Simulation summary

| Formula | Theory | Valence band discontinuity ΔE<sub>v</sub> (positive if higher in Ba<sub>3</sub>As<sub>2</sub>O<sub>8</sub>) [eV] | Conduction band discontinuity ΔE<sub>c</sub> (positive if higher in Ba<sub>3</sub>As<sub>2</sub>O<sub>8</sub>) [eV] |
|---|---|---|---|
| Ba<sub>3</sub>As<sub>2</sub>O<sub>8</sub>(01-12)/Ge(110) stack | r2SCAN+rVV10 with HSE06 band edges | -4.25 | 1.35 |